| Formula | System | Theory | Total germanium spin population [electrons] | Total oxygen spin population [electrons] | Total palladium spin population [electrons] |
|---|---|---|---|---|---|
| rutile GeO$_{2}$ | Pd substitutional on Ge (Pd$_{\mathrm{Ge}}$), charge state -1, total spin 1/2, point group close to C2h | DD-PBE0 on HSE06 geometries | 0.02 | 0.31 | 0.67 |